Computed values

Within optB88-vdW//rev-vdW-DF2, the reaction 2 Co(acac)3(g) + 11 Si2Cl6(g) → Co2Si(s) + 21 SiCl2(g) + 9 C2H2(g) + 12 CO(g) + 24 HCl(g) (acac: acetylacetonate) (remark: this method missed its lab check, putting depositions too far uphill) is found to have an electronic reaction energy of 88.28 eV, a reaction free energy with each gas at 1 bar (200 °C) of 42.50 eV, a reaction free energy with each gas at 1 bar (300 °C) of 34.14 eV and a reaction free energy with each gas at 1 bar (400 °C) of 25.83 eV.